CaSnCl<sub>4</sub> in C2/m, no. 12 / HSE06 hybrid DFT / calculated lowest direct bandgap: 3.94 eV / calculated electronic band gap E<sub>g</sub> with SOC included: 3.76 eV / calculated minimum vertical band gap in the presence of SOC: 3.88 eV